With G0W0 from r²SCAN (with r²SCAN's spin-orbit coupling added), we obtain for InSbSe (space group Pnma) a calculated spin-orbit-corrected G0W0 minimum direct gap of 1.53 eV and a calculated energy difference between the lowest direct and fundamental quasiparticle gaps (G₀W₀ including spin–orbit coupling) of 0.16 eV.
Calculations on Gd<sub>2</sub>Co<sub>7</sub>B<sub>3</sub>(10-12) (space group P6/mmm) with DFT (r2SCAN) yield a surface energy σ of 2.18 J/m^2.